Simulation summary

loss of one O atom from adsorbed MoOCl₄ to the Mo(110) surface, leaving MoCl₄* and O*, at an oxygen precoverage of 10.7 atoms per nm², 1.12 nm² cell | optB88-vdW//rev-vdW-DF2 (remark: the same calculation in rev-vdW-DF2 missed its lab check on clean surfaces' barriers; the layer has a lower arrangement that the search missed; the barrier may be far too high, as the path may not begin at the reactant's lowest pose; the layer rearranges into a higher form than its reference, and a lower one may exist) | transition-state energy relative to the gas-phase reactant -1.99 eV | E_TS(covered) − E_TS(clean), both relative to the gas phase 3.87 eV
low-density amorphous InGaZnO₄ (5.53 g/cm³), O atom (bonded to 1 In, 1 Ga and 1 Zn; 3.65 Å from the defect) at interstitial H (charge -1; as H on metal; nearest metals Zn at 1.8 Å, In at 1.9 Å, Ga at 2.6 Å, Zn at 2.7 Å and Ga at 3.4 Å) | HSE06 on r2SCAN geometries (remark: such values missed their lab check; a learned potential made the glass; usually not the lowest form at this charge) | ¹⁷O NMR quadrupolar coupling parameter C_Q 4.58 MHz